Simulation summary

diffusion Monte Carlo on cohesion (with LDA's fixed nodes) run on tetragonal aluminum arsenate (space group I-4) finished: cohesive energy by diffusion Monte Carlo = 5.20 eV per atom
diffusion Monte Carlo on cohesion (with LDA's fixed nodes) run on rhombohedral SrMg(CO3)2 (space group R-3) finished: cohesive energy by diffusion Monte Carlo = 5.84 eV per atom